Crystal, Space group, Case, Theory, Result
V9Cu, Cmmm, "(010) surface, 7.9 Å film", r²SCAN, work function Φ 4.59 eV
Hf4TeSe3, C2, -, r²SCAN, mean bond length at the Se site for 6-fold coordination 2.742 Å; mean bond length at the Te site for 6-fold coordination 2.799 Å